| Formula | Space group | Functional | Result |
|---|---|---|---|
| Ba₂InBi₅ | I4mm, no. 107 | HSE03+SOC | calculated band gap 0.00 eV |
| La₄TiPS₂ | P2/m, no. 10 | DFT (r2SCAN) | net magnetic moment 0.44 μB per atom |
| Re₃Pt₅ | Cmmm, no. 65 | hybrid DFT (HSE06) | density of states within about 0.4 eV of the Fermi level 0.885 states/eV per atom |
| Sc4GaC2Pb | P-6m2 | DFT (r2SCAN) | bulk modulus 95 GPa |